Calculated properties

We ran r2SCAN+rVV10 and r2SCAN on ordered Sn0.5Ge0.5S (space group #26) (remark: signs depend on the cell's orientation) and found that its d15 is -2.3 pC/N, its d24 is -5.9 pC/N, its d31 is -0.6 pC/N, its d32 is -2.0 pC/N and its d33 is -18.4 pC/N.

When Ag3 Te4 V1 (space group #215) is calculated with r2SCAN+rVV10 and r2SCAN (remark: signs depend on the cell's orientation), the d14 is -28.7 pC/N.

When NaZn(CO3)(OH) (space group #7) is calculated with r2SCAN (remark: signs depend on the cell's orientation), the d11 is 0.8 pC/N, the d12 is 6.1 pC/N, the d13 is -6.6 pC/N, the d15 is 10.1 pC/N, the d24 is -10.5 pC/N and the d26 is 15.2 pC/N.

We ran r2SCAN+U and HSE06 on Bi1 Fe2 O6 Sc1 (space group #146) (remark: signs depend on the cell's orientation) and found that its d11 is 1.0 pC/N, its d14 is 0.6 pC/N, its d15 is 10.8 pC/N, its d22 is 2.4 pC/N, its d31 is 1.4 pC/N and its d33 is 7.9 pC/N.

We ran r2SCAN+U and HSE06 on Na2CoGeO4 (space group Pc) (remark: signs depend on the cell's orientation) and found that its d31 is -1.2 pC/N, its d32 is 1.1 pC/N, its d33 is 0.1 pC/N and its d35 is -6.9 pC/N.

When Ag2 Al2 S3 Te1 (space group #5) is calculated with r2SCAN (remark: signs depend on the cell's orientation), the d34 is -7.7 pC/N and the d36 is -6.6 pC/N.

We ran r2SCAN on cesium molybdenyl iodate (space group #33) (remark: signs depend on the cell's orientation) and found that its d15 is 24.7 pC/N, its d24 is 29.3 pC/N, its d31 is -9.6 pC/N, its d32 is -6.5 pC/N and its d33 is 35.2 pC/N.

We ran r2SCAN+rVV10 and r2SCAN on As2 Ca1 S4 (space group #1) (remark: signs depend on the cell's orientation) and found that its d31 is 10.5 pC/N, its d32 is -3.3 pC/N, its d33 is 10.0 pC/N, its d34 is 24.7 pC/N, its d35 is -20.4 pC/N and its d36 is -38.2 pC/N.